Computed values

According to PBEsol (partly with r2SCAN force constants) + T-matrix and Boltzmann transport, iron in an interstitial position ($\mathrm{Fe_{i}}$) in BN [F$\bar{4}$3m, cubic] (defect charge -1, spin moment 1 μ$_B$, phonon-electron scattering not included) (remark: the same calculation in r2SCAN missed its lab check on dopants that give free carriers; the defect's scattering is probably a little low; leaves out scattering by the defect's spin or reorientation; may not be converged in the phonon mesh; rough, as it's largely extrapolated to long waves; from a small supercell, whose images affect the defect strongly; sensitive to a small gap between the defect's levels) has a lattice thermal conductivity (LTC) with 1 × 10^21 defects/cm^3 at room temperature of 57.2 W/(m·K).
According to DFT (PBEsol), BP [F$\bar{4}$3m, cubic] (under [100] uniaxial tensile stress) (remark: the same calculation in r2SCAN missed its lab check; in r2SCAN an instability sets in before the peak) has an ideal tensile strength (first maximum of the true stress) of 70.0 GPa.
According to DD-PBE0 on HSE06 geometries, magnesium at the hafnium position complexed with silicon at the hafnium position ($\mathrm{Mg_{Hf}}$–$\mathrm{Si_{Hf}}$) in HfZrO$_4$ [Pc, monoclinic] (polar orthorhombic phase, Hf and Zr in alternate (001) planes, charge -1, spin 1/2, about C1 symmetry, nucleus: Hf with 7 O at 2.08 to 2.22 Å, 3.51 Å from the atom with the most spin) (remark: this charge is never the stable one) has a net unpaired spin inside the atomic Voronoi polyhedron of -0.001 electrons.
At the LDA on r2SCAN+rVV10 geometries level, a ferroelectric o-phase (Pca21) HfO$_2$ (001) layer between two grounded W (110) contacts (8 cation planes thick, bcc W strained to fit the film, abrupt single-domain model, polarization counted from cubic fluorite, with 1/2 O added for each outermost cation at its top interface, polarized away from the top interface) (remark: the same calculation in HSE06 missed its lab check) shows an n-type Schottky barrier with polarisation pointing away from the interface of 1.64 eV, an n-type SBH (polarization into the interface) of 1.94 eV, a depth of the valence-band maximum below the electrode Fermi level (P away from the interface) of 2.67 eV and an E$_F$ − E$_V$ at the interface that the polarisation points towards of 2.37 eV.
According to PBEsol on r2SCAN geometries, interstitial Na in ZrB2 [P6/mmm] (remark: not checked against measurements; may not be converged with the cell's size) has an E$_{sol}$(Na) vs. bulk Na of 11.55 eV.
According to LAK on r2SCAN geometries, an O atom (bonded to 1 Ga and 2 Zn; 3.70 Å from the defect) at an O vacancy (charge +2; the missing O was bonded to 1 Ga and 3 Zn; nearest metals Ga at 2.1 Å, Zn at 2.4 Å, Zn at 2.4 Å, Zn at 2.6 Å and Zn at 3.3 Å) in amorphous Ga-Zn mixed oxide with a molar Ga-to-Zn ratio of 1:2 (remark: such values missed their lab check; a learned potential made the glass; includes a lasting rearrangement of the glass) has an electric quadrupole coupling constant C_Q of the O-17 nucleus of 4.56 MHz.
According to r2SCAN+rVV10, Sc adatom on a free-standing h-BN monolayer with a 21.8° 5-7 grain boundary with N-N bonds (most stable binding configuration) has a height above the mid-plane of the sheet of 1.91 angstrom, a Bader partial charge of scandium of 1.32 e, a m$_{Hirshfeld}$(Sc) of 0.82 μB, a M$_{tot}$ of 1 μB and a shortest scandium–nitrogen distance of 1.96 angstrom.
At the hybrid DFT (HSE06) level, an In vacancy near the interface of pseudomorphic In0.5Ga0.5As on InP(001) (2.2 Å into the In0.5Ga0.5As from interface 1, at a site bonded to 4 As) (remark: one site in one model; the defect moves or rebonds away from this site; this method missed its lab check) shows an effective correlation energy U for defect charge q = +2 of -0.54 eV.